First-principles data

Within r2SCAN+rVV10, a free-standing (010) film of 3 cation layers cut from polar orthorhombic (Pca21) Hf0.5Zr0.5O2 (polar axis c, Hf and Zr in alternate planes, bare) (remark: the same calculation in HSE06 missed its lab check; it may have no barrier to the lower form; only metastable; the k-mesh can miss a band edge) is found to have an ionisation energy (from the bulk band edge, face with the higher vacuum level) of 7.90 eV and an ionisation energy (from the bulk band edge, face with the lower vacuum level) of 7.76 eV. a free-standing (110) film of 8 cation layers cut from tetragonal (P42/nmc) ZrO2 (indexed on a 3.6 × 3.6 × 5.2 Å cell, with 2 × (O replaced by 2 F) on each face per 26 Å² cell) was studied in r2SCAN+rVV10 (remark: the same calculation in HSE06 missed its lab check; it may have no barrier to the lower form; only metastable; the k-mesh can miss a band edge), where its ionisation energy (from the bulk band edge, mean of both faces) equals 8.21 eV.